Simulation summary

Q: What does rev-vdW-DF2 give for CCCHCHCO* → CCHCHCC* + O* on Ir(100)?
A: The C-O distance in the transition state (breaking bond) is 2.00 Å, the magnitude of the transition state's imaginary frequency (rigid slab) is 366 cm-1, the net Bader charge on the adsorbate in the transition state is -1.33 e and the zero-point correction to the forward barrier is -0.06 eV.

Q: What does rev-vdW-DF2 give for CH3NC(CH3)(O)O* → CH3NC(CH3)O* + O* on Cu(111)?
A: The C-O distance in the transition state (breaking bond) is 1.64 Å, the magnitude of the transition state's imaginary frequency (rigid slab) is 283 cm-1, the net Bader charge on the adsorbate in the transition state is -1.42 e and the zero-point correction to the forward barrier is -0.02 eV.